First-principles data

Within DFT-PBEsol, a perovskite cell of 8 SrZrO3 units with 2 of its zirconium atoms replaced by tin (one quasi-random cell, stress-free, space group P21/m, pseudocubic axes a ≤ b ≤ c, single domain at 0 K and fixed strain) (remark: not checked against measurements) is found to have a secant permittivity along a between ±1 MV/cm of 33.5, a polarization change ΔP along a under an applied field of 1 MV/cm of 2.87 μC/cm² and a stored energy density ∫E dP from 0 to 1 MV/cm along a of 1.45 J/cm³.

Within DFT-PBEsol, a rock-salt MgO supercell with 6 of its 16 Mg atoms replaced by Be (lowest arrangement found, stress-free, space group P1, pseudocubic axes a ≤ b ≤ c, single domain at 0 K and fixed strain) (remark: not checked against measurements; the rock-salt cell is probably only metastable; the rock-salt cell is far from its ideal form; r2SCAN+rVV10 misses the rise in permittivity seen in real (Be,Mg)O films) is found to have a ΔD/(ε0 ΔE) along c between E = ±1 MV/cm of 24.5, a field-induced polarization at 1 MV/cm along c (stiffer field polarity) of 1.90 μC/cm², an energy-storage density W at E = 1 MV/cm (E ∥ c, stiffer polarity) of 0.92 J/cm³, a polarization change ΔP from 0 to 1 MV/cm along the softer of the ±c directions of 2.26 μC/cm² and a capacitive energy density at a c-axis field of 1 MV/cm (dielectrically softer polarity) of 1.16 J/cm³.

Within DFT (LDA), NdAlO3 crystallized in a perovskite lattice (stress-free, space group R-3c, pseudocubic axes a ≤ b ≤ c, single domain at 0 K and fixed strain) (remark: not checked against measurements; functionals give different space groups) is found to have an εr along b between E = −1 and +1 MV/cm of 22.6, a field-induced polarization along b at 1 MV/cm of 1.92 μC/cm² and a stored energy density U under an electric field of 1 MV/cm along b of 0.96 J/cm³.

Within DFT (LDA), the 8-formula-unit perovskite CaTiO3 cell containing 2 Nd in place of Ca and 1 vacant Ca site (lowest arrangement found, stress-free, space group Pmm2, pseudocubic axes a ≤ b ≤ c, single domain at 0 K and fixed strain) (remark: the same calculation in r2SCAN+rVV10 missed its lab check; the perovskite cell's tilts and polarity may come from its cation order; the cell is polar, so this may be a frozen ferroelectric's response; r2SCAN+rVV10 overestimates undoped CaTiO3's permittivity) is found to have a secant permittivity along a between ±1 MV/cm of 118, a polarization change ΔP along a under an applied field of 1 MV/cm of 10.33 μC/cm² and a stored energy density ∫E dP from 0 to 1 MV/cm along a of 4.59 J/cm³.

Within DFT-PBEsol, perovskite-phase CaTiO3 with Bi occupying 4 of the Ca sites and Sc occupying 4 of the Ti sites in 8 formula units (one quasi-random cell, stress-free, space group Cc, pseudocubic axes a ≤ b ≤ c, single domain at 0 K and fixed strain) (remark: the same calculation in r2SCAN+rVV10 missed its lab check; the perovskite cell's tilts and polarity may come from its cation order; the cell is polar, so this may be a frozen ferroelectric's response; r2SCAN+rVV10 overestimates undoped CaTiO3's permittivity) is found to have a ΔD/(ε0 ΔE) along c between E = ±1 MV/cm of 52.1, a field-induced polarization at 1 MV/cm along c (stiffer field polarity) of 3.92 μC/cm², an energy-storage density W at E = 1 MV/cm (E ∥ c, stiffer polarity) of 1.90 J/cm³, a polarization change ΔP from 0 to 1 MV/cm along the softer of the ±c directions of 5.14 μC/cm² and a capacitive energy density at a c-axis field of 1 MV/cm (dielectrically softer polarity) of 2.74 J/cm³.

Within r2SCAN+rVV10 with PBEsol's Born charges and ε∞, an anatase TiO2 supercell of 12 formula units containing 4 Sb substituted for Ti and 1 Ti vacancy (lowest arrangement found, stress-free, space group P1, the ideal anatase cell's axes a ≤ b, single domain at 0 K and fixed strain) (remark: this method missed its lab check) is found to have a secant permittivity along a between ±1 MV/cm of 24.4, a change in a-axis polarization from 0 to 1 MV/cm for the field polarity with the smaller response of 2.06 μC/cm², a dielectric energy density under 1 MV/cm applied in the less polarizable sense along a of 1.03 J/cm³, a polarization change ΔP along a under 1 MV/cm applied in the dielectrically softer sense of 2.08 μC/cm² and a stored energy density ∫E dP from 0 to 1 MV/cm along a, in the softer sense of 1.04 J/cm³.

Within DFT (LDA), GdScO3 crystallized in a perovskite lattice ((110) film at +2% biaxial strain, space group Pnma, pseudocubic axes a ≤ b, single domain at 0 K and fixed strain) (remark: not checked against measurements) is found to have a cross-plane relative permittivity εr from the D–E chord between ±1 MV/cm of 23.4, an out-of-plane induced polarization at 1 MV/cm of 1.98 μC/cm² and a stored energy density at an out-of-plane field of 1 MV/cm of 0.99 J/cm³.

Within DFT-PBEsol, a (100) superlattice of anatase TiO2 and GeO2 (2 and 1 cation planes in turn, stress-free, space group Imma, the ideal anatase cell's axes, single domain at 0 K and fixed strain) (remark: the same calculation in r2SCAN+rVV10 missed its lab check) is found to have a dielectric constant κ normal to the layers, averaged over the field range ±1 MV/cm of 32.5, an electric-field-induced polarisation along the stacking direction at 1 MV/cm of 2.79 μC/cm² and a capacitive energy density with an electric field of 1 MV/cm across the layers of 1.39 J/cm³.

Ca-doped Sr4Ti3O10 (Ruddlesden-Popper phase, 2 Sr replaced per 2 formula units) (lowest arrangement found, stress-free, space group Pc, the ideal Ruddlesden-Popper cell's axes a ≤ b, single domain at 0 K and fixed strain) was studied in DFT (LDA) (remark: the same calculation in r2SCAN+rVV10 missed its lab check; the Ruddlesden-Popper cell can't hold tilts that may lower it; the cell is polar, so this may be a frozen ferroelectric's response), where its εr along b between E = −1 and +1 MV/cm equals 95.7, its P_ind along b (E = 1 MV/cm, stiffer sense) equals 8.08 μC/cm², its energy storage density at 1 MV/cm along b, in the stiffer direction equals 3.75 J/cm³, its induced dipole moment per unit volume at 1 MV/cm along the dielectrically softer sense of b equals 8.70 μC/cm² and its ESD at 1 MV/cm along b (softer bias polarity) equals 4.16 J/cm³.

anatase-phase TiO2 with 1 Ti replaced by In and 1 O replaced by F in a cell of 16 formula units (lowest arrangement found, stress-free, space group Pmm2, the ideal anatase cell's axes a ≤ b, single domain at 0 K and fixed strain) was studied in r2SCAN+rVV10 with PBEsol's Born charges and ε∞ (remark: this method missed its lab check; the cell is polar, so this may be a frozen ferroelectric's response), where its εr along b between E = −1 and +1 MV/cm equals 72.4, its field-induced polarization along b at 1 MV/cm equals 6.33 μC/cm² and its stored energy density U under an electric field of 1 MV/cm along b equals 2.86 J/cm³.

Within DFT-PBEsol, a perovskite cell of 8 BaTiO3 units with 1 of its barium atoms replaced by lead (stress-free, space group R3m, pseudocubic axes a ≤ b ≤ c, single domain at 0 K and fixed strain) (remark: the same calculation in r2SCAN+rVV10 missed its lab check; seems to include a switch that may be irreversible; the cell is polar, so this may be a frozen ferroelectric's response) is found to have a ΔD/(ε0 ΔE) along c between E = ±1 MV/cm of 319, a field-induced polarization at 1 MV/cm along c (stiffer field polarity) of 5.32 μC/cm², an energy-storage density W at E = 1 MV/cm (E ∥ c, stiffer polarity) of 2.52 J/cm³, a polarization change ΔP from 0 to 1 MV/cm along the softer of the ±c directions of 50.97 μC/cm² and a capacitive energy density at a c-axis field of 1 MV/cm (dielectrically softer polarity) of 6.16 J/cm³.

16-formula-unit rock-salt MgO supercell with 4 Y_Mg and 2 V_Mg (lowest arrangement found, stress-free, space group C2, pseudocubic axes a ≤ b ≤ c, single domain at 0 K and fixed strain) was studied in DFT (LDA) (remark: not checked against measurements; r2SCAN+rVV10 misses the rise in permittivity seen in real (Be,Mg)O films), where its ΔD/(ε0 ΔE) along c between E = ±1 MV/cm equals 27.2, its field-induced polarization at 1 MV/cm along c (stiffer field polarity) equals 2.31 μC/cm², its energy-storage density W at E = 1 MV/cm (E ∥ c, stiffer polarity) equals 1.15 J/cm³, its polarization change ΔP from 0 to 1 MV/cm along the softer of the ±c directions equals 2.33 μC/cm² and its capacitive energy density at a c-axis field of 1 MV/cm (dielectrically softer polarity) equals 1.16 J/cm³.

perovskite-phase BaTiO3 with Sr occupying 1 of the Ba sites and Hf occupying 1 of the Ti sites in 8 formula units (one quasi-random cell, stress-free, space group R3m, pseudocubic axes a ≤ b ≤ c, single domain at 0 K and fixed strain) was studied in DFT-PBEsol (remark: the same calculation in r2SCAN+rVV10 missed its lab check; the cell is polar, so this may be a frozen ferroelectric's response), where its ΔD/(ε0 ΔE) along c between E = ±1 MV/cm equals 51.6, its field-induced polarization at 1 MV/cm along c (stiffer field polarity) equals 3.78 μC/cm², its energy-storage density W at E = 1 MV/cm (E ∥ c, stiffer polarity) equals 1.82 J/cm³, its polarization change ΔP from 0 to 1 MV/cm along the softer of the ±c directions equals 5.18 μC/cm² and its capacitive energy density at a c-axis field of 1 MV/cm (dielectrically softer polarity) equals 2.82 J/cm³.

Within DFT (LDA), perovskite-type BaZrO3 with 1 Zr atom and 2 O atoms removed from a cell of 8 formula units (lowest arrangement found, stress-free, space group Pm, pseudocubic axes a ≤ b ≤ c, single domain at 0 K and fixed strain) (remark: not checked against measurements; the cell is polar, so this may be a frozen ferroelectric's response) is found to have a secant permittivity along a between ±1 MV/cm of 53.0, a change in a-axis polarization from 0 to 1 MV/cm for the field polarity with the smaller response of 4.56 μC/cm², a dielectric energy density under 1 MV/cm applied in the less polarizable sense along a of 2.24 J/cm³, a polarization change ΔP along a under 1 MV/cm applied in the dielectrically softer sense of 4.64 μC/cm² and a stored energy density ∫E dP from 0 to 1 MV/cm along a, in the softer sense of 2.28 J/cm³.

anatase-phase TiO2 with 1 Ti replaced by In and 1 O replaced by Cl in a cell of 16 formula units (lowest arrangement found, stress-free, space group Pm, the ideal anatase cell's axes a ≤ b, single domain at 0 K and fixed strain) was studied in DFT-PBEsol (remark: the same calculation in r2SCAN+rVV10 missed its lab check; the cell is polar, so this may be a frozen ferroelectric's response), where its εr along b between E = −1 and +1 MV/cm equals 90.3, its field-induced polarization along b at 1 MV/cm equals 7.90 μC/cm² and its stored energy density U under an electric field of 1 MV/cm along b equals 3.59 J/cm³.

perovskite-phase BaTiO3 with Na occupying 1 of the Ba sites and Ta occupying 1 of the Ti sites in 8 formula units (one quasi-random cell, stress-free, space group Cm, pseudocubic axes a ≤ b ≤ c, single domain at 0 K and fixed strain) was studied in r2SCAN+rVV10 with PBEsol's Born charges and ε∞ (remark: this method missed its lab check; the cell is polar, so this may be a frozen ferroelectric's response), where its εr along b between E = −1 and +1 MV/cm equals 58.7, its P_ind along b (E = 1 MV/cm, stiffer sense) equals 4.24 μC/cm² and its energy storage density at 1 MV/cm along b, in the stiffer direction equals 2.04 J/cm³.